- CeLi4O4 (Cmcm): r2SCAN shifted to the HSE06 gap direct absorption onset at α = 1 μm⁻¹ 3.92 eV, calculated onset–gap separation (E_onset − E_gap) 0.22 eV, direct absorption onset at α = 10 μm⁻¹ 4.04 eV, absorption coefficient at 589 nm from direct transitions 0.00 per μm, ideal solar conversion efficiency of a 0.5 micron thick PV cell without phonon-assisted absorption 0.3 %
- UPO5H (Cmce): r2SCAN+U shifted to the HSE06 gap direct absorption onset at α = 1 μm⁻¹ 3.35 eV, calculated onset–gap separation (E_onset − E_gap) 0.09 eV, direct absorption onset at α = 10 μm⁻¹ 5.70 eV, absorption coefficient at 589 nm from direct transitions 0.00 per μm, ideal solar conversion efficiency of a 0.5 micron thick PV cell without phonon-assisted absorption 1.3 %